DFT results

Li3ZnAl2 (I41/amd), spin-orbit: if heavy
functional: isotropic Eliashberg theory in r²SCAN
superconducting transition temperature from isotropic Eliashberg theory: 0.0 K

Sr4GaSi3 (Amm2), spin-orbit: if heavy
functional: isotropic Eliashberg theory in r²SCAN
superconducting transition temperature from isotropic Eliashberg theory: 0.0 K

NaHg7 (Fm-3m, #225)
functional: isotropic Eliashberg theory in r²SCAN
superconducting transition temperature from isotropic Eliashberg theory: 1.9 K

LiSc5Cd6 (Immm, #71)
functional: isotropic Eliashberg theory in r²SCAN
superconducting transition temperature from isotropic Eliashberg theory: 0.0 K

Sc2WC2 (P-3m1), spin-orbit: if heavy
functional: Eliashberg theory (on r²SCAN's linear response, with PBEsol's spin-orbit correction)
superconducting transition temperature from isotropic Eliashberg theory: 0.0 K
superconducting transition temperature from anisotropic Eliashberg theory in r2SCAN, including any correction for spin-orbit coupling: 0.2 K
dimensionless e-ph coupling constant: 0.33
logarithmic moment ω_log of the Eliashberg spectral function at the r2SCAN level, after any spin-orbit correction: 20.4 meV
Sommerfeld constant from r2SCAN with any spin-orbit coupling correction included: 3.51 mJ/(mol K²)
λ_ep⟨(ħω)²⟩ in r²SCAN, including any correction for spin–orbit coupling: 457 meV²

HfZr5N3 (Cmmm, #65)
functional: isotropic Eliashberg theory in r²SCAN
superconducting transition temperature from isotropic Eliashberg theory: 0.6 K

Ti3ON (R3c)
functional: isotropic Eliashberg theory in r²SCAN
superconducting transition temperature from isotropic Eliashberg theory: 7.9 K

Ti4Al5 (I4/mmm, #139)
functional: isotropic Eliashberg theory in r²SCAN
superconducting transition temperature from isotropic Eliashberg theory: 2.6 K

SrLaGa3 (Cmcm, #63), spin-orbit: if heavy
functional: isotropic Eliashberg theory in r²SCAN
superconducting transition temperature from isotropic Eliashberg theory: 2.0 K

Y2Nb2C3 (C2/m, #12)
functional: isotropic Eliashberg theory in r²SCAN
superconducting transition temperature from isotropic Eliashberg theory: 0.4 K

Sc4SiSe3 (I4/mmm, #139)
functional: isotropic Eliashberg theory in r²SCAN
superconducting transition temperature from isotropic Eliashberg theory: 0.0 K

Zr2GeN (P63/mmc)
functional: isotropic Eliashberg theory in r²SCAN
superconducting transition temperature from isotropic Eliashberg theory: 3.6 K

Ti4CN3 (R-3m, #166)
functional: isotropic Eliashberg theory in PBEsol
superconducting transition temperature from isotropic Eliashberg theory: 4.1 K

DyIrGe (Pnma, #62)
functional: isotropic Eliashberg theory in PBEsol
superconducting transition temperature from isotropic Eliashberg theory: 0.0 K

La2Rh (Pnma, #62), spin-orbit: if heavy
functional: isotropic Eliashberg theory in r²SCAN
superconducting transition temperature from isotropic Eliashberg theory: 2.4 K

MgZr5N6 (C2/m, #12)
functional: isotropic Eliashberg theory in r²SCAN
superconducting transition temperature from isotropic Eliashberg theory: 6.6 K

Hf5In (P4/mmm, #123), spin-orbit: if heavy
functional: Eliashberg theory (on r²SCAN's linear response, with PBEsol's spin-orbit correction)
superconducting transition temperature from isotropic Eliashberg theory: 0.8 K
superconducting transition temperature from anisotropic Eliashberg theory in r2SCAN, including any correction for spin-orbit coupling: 0.9 K
dimensionless e-ph coupling constant: 0.49
logarithmic moment ω_log of the Eliashberg spectral function at the r2SCAN level, after any spin-orbit correction: 10.9 meV
Sommerfeld constant from r2SCAN with any spin-orbit coupling correction included: 17.69 mJ/(mol K²)
London magnetic penetration depth of the defect-free crystal: 106 nm

Sc3Mg2Pd3 (P63/mcm, #193)
functional: isotropic Eliashberg theory in r²SCAN
superconducting transition temperature from isotropic Eliashberg theory: 2.1 K

ZrMoN (P4/nmm, #129)
functional: isotropic Eliashberg theory in r²SCAN
superconducting transition temperature from isotropic Eliashberg theory: 1.6 K

YMgIn (P63/mmc, #194)
functional: isotropic Eliashberg theory in r²SCAN
superconducting transition temperature from isotropic Eliashberg theory: 0.0 K

Sc6S5 (C2/m, #12)
functional: isotropic Eliashberg theory in r²SCAN
superconducting transition temperature from isotropic Eliashberg theory: 0.1 K

BaZnIn (C2/m, #12)
functional: isotropic Eliashberg theory in r²SCAN
superconducting transition temperature from isotropic Eliashberg theory: 5.1 K

La4Mg (I4/m, #87), spin-orbit: if heavy
functional: isotropic Eliashberg theory in r²SCAN
superconducting transition temperature from isotropic Eliashberg theory: 8.2 K

Hf2TaSi2 (P4/mbm, #127), spin-orbit: if heavy
functional: Eliashberg theory (on r²SCAN's linear response, with PBEsol's spin-orbit correction)
superconducting transition temperature from isotropic Eliashberg theory: 0.0 K
superconducting transition temperature from anisotropic Eliashberg theory in r2SCAN, including any correction for spin-orbit coupling: 0.0 K
dimensionless e-ph coupling constant: 0.18
logarithmic moment ω_log of the Eliashberg spectral function at the r2SCAN level, after any spin-orbit correction: 18.9 meV
Sommerfeld constant from r2SCAN with any spin-orbit coupling correction included: 4.46 mJ/(mol K²)
λ_ep⟨(ħω)²⟩ in r²SCAN, including any correction for spin–orbit coupling: 111 meV²